First-principles data

Calculations on Co<sub>3</sub>Cu<sub>5</sub> [P4/mmm, no. 123] (double counting: fixed, bands: r2scan, kelvin: 600) with r2SCAN+DMFT at 600 K with a fixed double counting yield a proportion of states on the magnetic ions at the poorer edge of the DMFT band gap, defined as 0 if the gap is absent or set by a broad band of 0.00 %.
With r2SCAN+rVV10, we obtain for the (0 1 0) RbCdInBi<sub>2</sub> surface [P2<sub>1</sub>/m, no. 11] a surface energy of 0.39 J m-2.
Calculations on CuAl<sub>3</sub>O<sub>5</sub> [Cm, no. 8] with DFT (r2SCAN) yield a volume per atom of 9.6 Å³/atom.
Calculations on the (10-2) surface of La2Co3O7 [P21] with DFT (r2SCAN) yield a surface energy of 0.79 J m-2.
Calculations on Be<sub>2</sub>PN<sub>3</sub> [Cmc2<sub>1</sub>, no. 36] with hybrid DFT (HSE06) yield a magnetic moment of 0.00 μB/atom.
With r2SCAN+rVV10, we obtain for CrTi<sub>3</sub>Se<sub>6</sub>S<sub>2</sub> [P-3m1, no. 164] a formation energy of -1.16 eV atom⁻¹.
With DFT (r2SCAN), we obtain for BaLaV<sub>2</sub>O<sub>6</sub> [P4/mmm, no. 123] a bulk modulus of 192 GPa.
Calculations on a (0001)-oriented surface of BiIr2O6 [P-31m] with DFT (r2SCAN) (remark: may be polar) yield a surface energy of 0.75 J m-2.
With DFT (r2SCAN), we obtain for Ba<sub>3</sub>Cu<sub>2</sub>Ga [P6<sub>3</sub>/mcm, no. 193] a formation energy of -0.18 eV atom⁻¹.
Calculations on LiFeSe2 [P3m1] with r2SCAN+rVV10 yield a shear modulus μ of 9 GPa and an E-modulus of 26 GPa.
With r2SCAN+rVV10, we obtain for ordered Mg<sub>0.5</sub>Cd<sub>0.5</sub>S [Pna2<sub>1</sub>, no. 33] a shear modulus μ of 18 GPa and an E-modulus of 49 GPa.
With DFT (r2SCAN), we obtain for the (11-2) surface of NaIn3 [C2/m] an electron work function of 3.70 eV.